Computed values

According to r2SCAN+rVV10 with HSE06 band edges, a copper interstitial defect in CdMg$_{3}$Te$_{4}$ (space group P$\bar{4}$3m) (an ordered alloy) (remark: a lower state may be missing; such peaks were too low in GaN) has an emission peak energy for radiative hole capture in charge state -1 of 1.82 eV. At the r2SCAN with HSE06 band edges level, a silver interstitial defect in rutile MgF$_{2}$ (remark: a lower state may be missing; an unsure finite-size correction; the guest may have taken a host atom's site; such peaks were too low in GaN) shows a luminescence peak if a centre of charge +2 captures an electron radiatively of 5.29 eV. At the r2SCAN with HSE06 band edges level, interstitial Mo in rhombohedral LaAlO3 (space group R-3c) (remark: a lower state may be missing; the guest may have taken a host atom's site; an unsure finite-size correction; such peaks were too low in GaN) shows a luminescence peak if a centre of charge +4 captures an electron radiatively of 1.29 eV. At the r2SCAN with HSE06 band edges level, a substitutional rhodium impurity at the boron site in cubic BN (remark: such peaks were too low in GaN) shows a luminescence peak if a centre of charge +1 captures an electron radiatively of 2.74 eV. At the r2SCAN with HSE06 band edges level, a substitutional arsenic impurity at the zinc site in Zn$_{7}$MgSe$_{8}$ (space group F$\bar{4}$3m) (an ordered alloy, on the 4b site with 4 Se neighbours at a mean 2.47 Å) (remark: such peaks were too low in GaN) shows an emission peak energy for radiative hole capture in charge state 0 of 0.98 eV. According to r2SCAN with HSE06 band edges, a substitutional niobium impurity at the silicon site in Si$_{2}$CN$_{4}$ (space group Aea2) (remark: such peaks were too low in GaN; this method missed its lab check on levels) has a luminescence peak if a centre of charge +1 captures an electron radiatively of 2.25 eV. At the r2SCAN with HSE06 band edges level, a substitutional chromium impurity at the aluminum site in AlGa$_{7}$As$_{8}$ (space group F$\bar{4}$3m) (an ordered alloy) (remark: such peaks were too low in GaN; this method missed its lab check on levels) shows an emission peak energy for radiative hole capture in charge state -1 of 0.78 eV. At the r2SCAN with HSE06 band edges level, a substitutional arsenic impurity at the magnesium site in Zn$_{3}$MgSe$_{4}$ (space group P$\bar{4}$3m) (an ordered alloy) (remark: such peaks were too low in GaN) shows an emission peak energy for radiative hole capture in charge state 0 of 0.95 eV. At the r2SCAN with HSE06 band edges level, a substitutional hydrogen impurity at the antimony site in Al$_{8}$SbAs$_{7}$ (space group F$\bar{4}$3m) (an ordered alloy) (remark: such peaks were too low in GaN) shows a luminescence peak if a centre of charge +2 captures an electron radiatively of 0.40 eV. At the r2SCAN+rVV10 with HSE06 band edges level, interstitial Ru in MgZnSe2 (space group P-4m2) (an ordered alloy) (remark: a lower state may be missing; such peaks were too low in GaN) shows a luminescence peak if a centre of charge +2 captures an electron radiatively of 1.25 eV. At the r2SCAN with HSE06 band edges + a polaron self-interaction correction level, a potassium interstitial defect in cubic CeO$_{2}$ (remark: a lower state may be missing; such peaks were too low in GaN) shows an emission peak energy for radiative hole capture in charge state 0 of 2.76 eV. At the r2SCAN with HSE06 band edges level, a silicon interstitial defect in Al$_{3}$InAs$_{4}$ (space group P$\bar{4}$3m) (an ordered alloy) (remark: a lower state may be missing; such peaks were too low in GaN) shows an emission peak energy for radiative hole capture in charge state +1 of 0.78 eV. According to r2SCAN with HSE06 band edges, a gold interstitial defect in rhombohedral AlF$_{3}$ (remark: a lower state may be missing; a charge may not be stable; such peaks were too low in GaN) has an emission peak energy for radiative hole capture in charge state 0 of 5.56 eV. At the r2SCAN with HSE06 band edges level, a substitutional manganese impurity at the germanium site in rutile GeO$_{2}$ (remark: such peaks were too low in GaN; this method missed its lab check on levels) shows an emission peak energy for radiative hole capture in charge state -1 of 2.24 eV. At the r2SCAN+rVV10 with HSE06 band edges level, a substitutional tungsten impurity at the bismuth site in α-Bi$_{2}$Te$_{3}$ (remark: a charge may not be stable; such peaks were too low in GaN; this method missed its lab check on levels) shows a luminescence peak if a centre of charge +1 captures an electron radiatively of 0.48 eV. At the r2SCAN+rVV10 with HSE06 band edges level, a substitutional copper impurity at the molybdenum site in hexagonal MoTe$_{2}$ (remark: a charge may not be stable; such peaks were too low in GaN; this method missed its lab check on levels) shows an emission peak energy for radiative hole capture in charge state -1 of 0.69 eV. At the r2SCAN with HSE06 band edges level, a substitutional nitrogen impurity at the oxygen site in orthorhombic ZrPbO$_{3}$ (on the 4f site with 2 Zr neighbours at a mean 2.05 Å) (remark: such peaks were too low in GaN; this method missed its lab check on levels) shows a luminescence peak if a centre of charge 0 captures an electron radiatively of 2.06 eV. At the r2SCAN with HSE06 band edges level, a substitutional chromium impurity at the zirconium site in zircon-type ZrSiO$_{4}$ (remark: such peaks were too low in GaN; this method missed its lab check on levels) shows a luminescence peak if a centre of charge 0 captures an electron radiatively of 3.26 eV.